According to HISS, the O interstitial near the SiO2/4H-SiC(1-100) interface (0.1 Å into the amorphous SiO2 from interface 2, bonded to 3 Si at charge +2, bonded to 2 Si at charge -2) (remark: one site in one model; a metastable level in HSE06; its rebonding leaves an atom further out short of a bond; its depth differs with its charge; the same calculation in HSE06 missed its lab check) has a transition level above valence band of 4H-SiC (-1/-2) of 3.27 eV.